According to DFT-HSE06, the Hf-Ta-Al compound HfTa2Al4 in I4/mmm has a formation energy of -0.4 eV/atom.
At the r²SCAN+D3(BJ) level, Ga2GeSe in I-42d shows a formation energy of -0.3 eV/atom.
According to DFT-r2SCAN, the Ti-Ta-Al compound Ti2TaAl5 in Pmmm has a formation energy of -0.4 eV/atom.
At the DFT-HSE06 level, the Ta-Pd-Pt compound Ta4Pd5Pt in Cmmm shows a formation energy of -0.5 eV/atom.
According to mBEEF, ZnHfO3 (zinc hafnium oxide) in R3c (remark: doubtful: it includes the strain energy of another functional's geometry) has a formation energy of -2.9 eV/atom.
According to DFT-HSE06, SnGe7Si4 in P3m1 has a formation energy of 0.1 eV/atom.
At the SevenNet-l3i5 (machine-learned potential) level, the Y-Cu-Al compound YCuAl5 in P4/mmm shows a formation energy of -0.3 eV/atom.
At the DFT-PBEsol level, VMoGe4 (vanadium molybdenum germanide) in C2/m shows a formation energy of -0.2 eV/atom.
At the DFT-PBEsol level, chromium diboride in R-3m shows a formation energy of -0.5 eV/atom. Measurements on CrB2 (C32, hexagonal, P6/mmm) find a formation enthalpy of -31 kcal/mol.
According to DFT-HSE06, tetragonal scheelite lutetium niobate has a formation energy of -3.3 eV/atom.
According to WC, Ca2Zn2SeS3 in C2 (remark: doubtful: it includes the strain energy of another functional's geometry) has a formation energy of -1.3 eV/atom.
According to DFT-HSE06, CdInPSe in R3m (remark: doubtful: it includes the strain energy of another functional's geometry) has a formation energy of -0.5 eV/atom.
At the r²SCAN+rVV10 level, Sn2HgO2Cl2 in C2/m shows a formation energy of -1.1 eV/atom.
According to MACE-MPA-0 (machine-learned potential), BaCaCu2Si2 in P-3m1 has a formation energy of -0.3 eV/atom.
According to DFT-r2SCAN, Zn2Ge3O8 in C2/m has a formation energy of -1.7 eV/atom.
At the DFT-r2SCAN level, Mg5HgS2Te4 in P3m1 shows a formation energy of -1.1 eV/atom.
According to r²SCAN+D3(BJ), ordered Si0.25Ge0.75S1.5Se0.5 in P1 has a formation energy of -0.5 eV/atom.
According to DFT-r2SCAN, Sc2S2Te in Immm has a formation energy of -2.0 eV/atom.
At the DFT-PBEsol level, the Nb-Rh compound Nb3Rh in Fm-3m shows a formation energy of -0.2 eV/atom.
According to DFT-r2SCAN, RuPdAl2 in Fm-3m has a formation energy of -0.9 eV/atom.
At the DFT-HSE06 level, the La-Zn compound LaZn3 in Pmmn shows a formation energy of -0.3 eV/atom.
At the SevenNet-l3i5 (machine-learned potential) level, Ti3NbMoSi3 (titanium niobium molybdenum silicide) in P4mm shows a formation energy of -0.4 eV/atom.
At the r²SCAN+rVV10 level, zinc sulphide in P6_222 shows a formation energy of -0.9 eV/atom. In the lab, ZnS (β, F-43m) shows a formation enthalpy of -203 kJ/mol.
At the DFT-HSE06 level, the Y-Ni-Ag compound Y2NiAg in Amm2 shows a formation energy of -0.3 eV/atom.
At the vdW-DF3-opt1 level, InGa5As5Sb in P3m1 shows a formation energy of -0.2 eV/atom.
According to SevenNet-l3i5 (machine-learned potential), RbNa2As (rubidium sodium arsenide) in Fm-3m has a formation energy of -0.3 eV/atom.
At the DFT-HSE06 level, CdPbSTe in Pmm2 shows a formation energy of -0.5 eV/atom.
At the DFT-r2SCAN level, Y4Au3Zn in P4/mmm shows a formation energy of -0.8 eV/atom.
At the vdW-DF2 level, Cs2RuBr2Cl4 in I4/mmm shows a formation energy of -1.5 eV/atom.
At the DFT-HSE06 level, ScZrSnN in P-3m1 shows a formation energy of -1.3 eV/atom.
According to r²SCAN+D3(BJ)-ATM, La2HfO5 (lanthanum hafnium oxide) in C2/c (remark: doubtful: it includes the strain energy of another functional's geometry) has a formation energy of -3.8 eV/atom.
At the PET-MAD-S 1.6 (machine-learned potential) level, RbLiCdF6 in P312 shows a formation energy of -2.1 eV/atom.